DFT (PBEsol) predicts that the band of the bend of OH bonded to Si (mixed with the motion of the slab's own bonds; the lower in wavenumber of 2 such; one mode per cell) at the reacting site before the step O-H* + SiCl4 → O-SiCl3* + HCl on a-SiO2 (4.1 OH/nm²) (in-plane cell area of 1.5 nm²) (remark: such values missed their lab check in r2SCAN+rVV10; one small patch, and a learned potential made the glass; less sure, as it couples to atoms that were held) has a vibrational frequency in the harmonic approximation of 812 1/cm.